compound  space group  system  theory  remark  result  expt.
trigonal Hf3PtTe8  P-3m1, #164  -  r2SCAN+D3(BJ)  -  density of electronic states g(E) within roughly 0.4 eV on either side of the Fermi level 0.231 states/eV per atom  -
monoclinic CNNbW  Pm, #6  -  LAK  -  density of electronic states g(E) within roughly 0.2 eV on either side of the Fermi level 0.286 states/eV per atom  -
monoclinic Ag4Pt4ScY3  Cm, #8  -  HSE06  -  density of electronic states g(E) within roughly 0.4 eV on either side of the Fermi level 0.404 states/eV per atom  -
tetragonal Bi2O6RuSc  P4/mmm, #123  -  LDA  doubtful: it includes the strain energy of another functional's geometry  E_form -1.87 eV per atom  -
orthorhombic Ag3ClI2  Imm2, #44  -  r2SCAN  -  computed band gap 1.65 eV  -
trigonal ordered Mg0.25Hg0.75S0.625Se0.375  P3m1, #156  (11-20) in-plane biaxial strain of +2.4%  HSE06  -  computed minimum direct energy gap 0.242 eV  -
triclinic C16H22Br6F2As2Sn  P-1, #2  -  HSE06+D3(BJ)  -  electron effective mass m* 1.56 m₀  -
Mg2SiO4  P-3m1  -2.25% uniaxial strain along [1-100]  MGGAC  -  computed band gap 6.17 eV  unstrained Mg2SiO4 (forsterite, Pnma): optical gap 7.5 eV (single crystal, onset of absorption, possibly excitonic, band gap may be higher, optical transmission)
triclinic AuCdF5  P-1, #2  -2.25% biaxial (001) strain at constant perpendicular cell length  CAM-B3LYP  -  computed band gap 7.52 eV  -
monoclinic Pt2Se4Te2Ti  Cm, #8  constrained to the ZrPt2Se4Te2 lattice  rev-vdW-DF2  -  computed band gap 0.00 eV  -
cubic CoNi7  Fm-3m, #225  (001) in-plane biaxial strain of -1%  LDA  -  mean atomic volume 9.9 Å^3/atom  -
Ag5Al6  Immm  at 3 GPa  MS0  -  density of electronic states g(E) within roughly 0.4 eV on either side of the Fermi level 0.296 states/eV per atom  -